Simulation summary

Zr₂MoRu (Fm3̄m, cubic) / r2SCAN+rVV10+SOC / density of electronic states g(E) within roughly 0.2 eV on either side of the Fermi level 1.034 states/eV per atom / average band velocity magnitude at E_F 4.592 10⁵ m/s